crystal	case	theory	remark	result
amorphous InGaZnO4 of low density (5.53 g/cm³)	O atom (bonded to 1 In, 1 Ga and 1 Zn; to 1 In, 1 Ga and 2 Zn without the defect; 1.90 Å from the defect) at an O vacancy (charge +2; the missing O was bonded to 1 In, 2 Ga and 1 Zn; nearest metals In at 2.4 Å, Ga at 2.5 Å, Zn at 2.5 Å, Ga at 2.7 Å and Ga at 3.3 Å)	HSE06 on r2SCAN geometries	such values missed their lab check; a learned potential made the glass	NQCC C_Q for ¹⁷O 4.84 MHz
non-crystalline In–Ga–Zn oxide with [In]:[Ga]:[Zn] = 1:3:2	O atom (bonded to 2 In, 1 Ga and 1 Zn; 3.29 Å from the defect) at an O vacancy holding one H (charge -1; as H on metal; the missing O was bonded to 2 In, 1 Ga and 1 Zn; nearest metals Ga at 1.8 Å, In at 1.9 Å, Zn at 2.6 Å, In at 3.0 Å and Ga at 3.6 Å)	LAK on r2SCAN geometries	such values missed their lab check; a learned potential made the glass; it may ionize in a larger cell; metals trap two of the electrons, and in HSE06 such forms are almost never as stable as charge +1	NQCC C_Q for ¹⁷O -2.95 MHz
a-In-Zn-O (cation ratio In:Zn = 2:1)	O atom (bonded to 2 In and 1 Zn; to 3 In and 1 Zn without the defect; 3.19 Å from the defect) at an O vacancy (charge 0; the missing O was bonded to 3 In and 1 Zn; nearest metals In at 1.7 Å, Zn at 1.8 Å, In at 2.2 Å, In at 3.0 Å and In at 3.3 Å)	DFT (r2SCAN)	such values missed their lab check; a learned potential made the glass; it may ionize in a larger cell	NQCC C_Q for ¹⁷O -1.49 MHz; EFG asymmetry parameter η 0.69
non-crystalline In–Ga–Zn oxide with [In]:[Ga]:[Zn] = 1:3:6	O atom (bonded to 2 Ga and 1 Zn; 3.10 Å from the defect) at interstitial H (charge -1; as H on metal; nearest metals Zn at 1.6 Å, Ga at 2.4 Å, Zn at 2.8 Å, Zn at 2.9 Å and Zn at 3.0 Å)	DFT (r2SCAN)	such values missed their lab check; a learned potential made the glass; usually not the lowest form at this charge	NQCC C_Q for ¹⁷O 5.35 MHz; EFG asymmetry parameter η 0.54
amorphous Ga2O3	O atom (bonded to 3 Ga at 1.85 to 1.99 Å), quenched sample no. 2, free of defects	DFT (r2SCAN)	such values missed their lab check; a learned potential made the glass	NQCC C_Q for ¹⁷O 5.06 MHz; EFG asymmetry parameter η 0.12
non-crystalline In–Ga–Zn oxide with [In]:[Ga]:[Zn] = 1:1:2	O atom (bonded to 2 In and 2 Zn; 3.44 Å from the defect) at an O vacancy holding one H (charge -1; as H on metal; the missing O was bonded to 2 In and 2 Zn; nearest metals In at 1.7 Å, Zn at 1.9 Å, Zn at 2.0 Å, Zn at 2.6 Å and Zn at 3.3 Å)	HSE06 on r2SCAN geometries	such values missed their lab check; a learned potential made the glass; it may ionize in a larger cell; metals trap two of the electrons, and in HSE06 such forms are almost never as stable as charge +1; includes a lasting rearrangement of the glass	NQCC C_Q for ¹⁷O 3.09 MHz
non-crystalline In–Ga–Zn oxide with [In]:[Ga]:[Zn] = 2:1:1	O atom (bonded to 3 In; 3.58 Å from the defect) at an O vacancy holding one H (charge -1; as H on metal; the missing O was bonded to 1 In, 1 Ga and 1 Zn; nearest metals In at 2.2 Å, In at 2.6 Å, Ga at 3.3 Å, Zn at 3.6 Å and Ga at 3.8 Å)	HSE06 on r2SCAN geometries	such values missed their lab check; a learned potential made the glass; it may ionize in a larger cell; metals trap two of the electrons, and in HSE06 such forms are almost never as stable as charge +1; includes a lasting rearrangement of the glass	NQCC C_Q for ¹⁷O 6.16 MHz
a-In-Ga-O (cation ratio In:Ga = 1:5)	O atom (bonded to 1 In and 2 Ga at 1.87 to 2.13 Å), quenched sample no. 2, free of defects	LAK on r2SCAN geometries	such values missed their lab check; a learned potential made the glass	NQCC C_Q for ¹⁷O 6.17 MHz
non-crystalline In–Ga–Zn oxide with [In]:[Ga]:[Zn] = 5:1:3	O atom (bonded to 3 In and 1 Zn; 2.96 Å from the defect) (the lower in coupling of 2 such) at an O vacancy holding one H (charge -1; as H on metal; the missing O was bonded to 1 Ga and 2 Zn; nearest metals In at 1.6 Å, In at 1.8 Å, Zn at 1.9 Å, Zn at 3.5 Å and In at 3.6 Å)	LAK on r2SCAN geometries	such values missed their lab check; a learned potential made the glass; it may ionize in a larger cell; metals trap two of the electrons, and in HSE06 such forms are almost never as stable as charge +1	NQCC C_Q for ¹⁷O 0.76 MHz
non-crystalline In–Ga–Zn oxide with [In]:[Ga]:[Zn] = 1:2:1	O atom (of a hydroxyl; neighbours In at 2.06 Å (which has 6 O), In at 2.17 Å (6 O); H at 0.985 Å; 0.98 Å from the defect) at interstitial H (charge -1; as a hydroxyl; nearest metals In at 2.5 Å, In at 2.6 Å, In at 2.6 Å, Ga at 2.9 Å and In at 3.0 Å)	DFT (r2SCAN)	such values missed their lab check; a learned potential made the glass; it may ionize in a larger cell; metals trap two of the electrons, and in HSE06 such forms are almost never as stable as charge +1; includes a lasting rearrangement of the glass; the sign means little, as η is near 1	NQCC C_Q for ¹⁷O 5.78 MHz; EFG asymmetry parameter η 0.87
non-crystalline In–Ga–Zn oxide with [In]:[Ga]:[Zn] = 2:1:2	O atom (bonded to 2 In and 2 Zn at 1.95 to 2.23 Å), quenched sample no. 3, free of defects	r2SCAN with semicore states	such values missed their lab check; a learned potential made the glass	NQCC C_Q for ¹⁷O 1.95 MHz
non-crystalline In–Ga–Zn oxide with [In]:[Ga]:[Zn] = 2:2:1	O atom (bonded to 1 In, 1 Ga and 1 Zn; 2.50 Å from the defect) at interstitial H (charge +1; as a hydroxyl; nearest metals Ga at 2.4 Å, Zn at 2.5 Å, Ga at 2.5 Å, Ga at 2.8 Å and In at 2.9 Å)	DFT (r2SCAN)	such values missed their lab check; a learned potential made the glass; includes a lasting rearrangement of the glass	NQCC C_Q for ¹⁷O 4.50 MHz; EFG asymmetry parameter η 0.61